First-principles data

* Ga$_{2}$NP (11-20) [P3m1, trigonal], 7.0 Å film: WC electron affinity (EA) 4.25 eV